crystal  system  theory  shortest Ru–Rh interatomic distance [Å]  QTAIM (Bader) atomic charge of the Ru solute [e]  expansion normal to the boundary relative to the clean boundary [Å]
Ru at the Σ5 (210)[001] symmetric tilt grain boundary in fcc Rh  on Rh sites, solute coverage 1.24 atoms/nm²  r²SCAN  2.34  0.25  -0.01